## half-Heusler PtTiGe, Ta-on-Ge substitution, 1-in-8 replacement
AM05 results
remark: doubtful: the moment doesn't fit the electron count, so bands are partly filled on this k-mesh
net μ_spin per cell: 0.844 μ_B
highest spin moment of any atom: 0.189 μ_B

## Ir₂O₂F₃ [C2/c, No. 15]
r2SCAN results
formation enthalpy: -1.29 eV per atom

## ordered Sr₁.₅Ca₀.₅Zn (110) surface [P4/mmm, No. 123], 8.2 Å thick
vdW-DF3-opt1 results
WF: 2.88 eV

## ordered Ir₃In₀.₅Al₀.₅ [P4/mmm, No. 123]
r2SCAN+rVV10 results
density of electronic states g(E) within roughly 0.4 eV on either side of the Fermi level: 0.904 states/eV per atom

## Sr2LaTe3, (11-20) film, about 9 Å thick ({110} on the underlying cubic axes), with Ba for the outermost Sr
vdW-DF-cx results
density of electronic states g(E) within roughly 0.2 eV on either side of the Fermi level: 0.323 states/eV per atom

## ScIn2Ga3N6 [P3m1], Pb substituting for Ga (site 2 of 3), 16.7% Pb
PBEsol results
remark: doubtful: the moment doesn't fit the electron count, so bands are partly filled on this k-mesh
net μ_spin per cell: 0.714 μ_B
highest spin moment of any atom: 0.230 μ_B

## Li, film with its surfaces parallel to the (0001) planes, about 15 Å thick, with silver in place of the outermost lithium
HSE12 results
calculated E_gap: 0.00 eV

## Y4C5 [Pbam], P substituting for C (site 1 of 3), 1 in 20
r2SCAN results
cell parameter a: 6.640 Å
b lattice parameter: 11.94 Å
unit-cell parameter c: 3.721 Å
⟨dNN⟩ (dopant site, 6-fold coordination): 2.660 Å
volume change per atom: 1.786 %